SOGGA predicts that a neutral indium vacancy (V_In) in In2Ti6N (#164) (27 atoms per supercell, pure elements as reference) (remark: doubtful: it includes the strain energy of another functional's geometry) has an E_form of 4.21 eV.
r2SCAN gives a selenium dopant on a sulfur site (Se_S) (next to 3 Hf and 3 Zr) in Zr3HfC2S2 (#156) (on 1 of 8 sublattice sites) a substitution energy of 0.80 eV.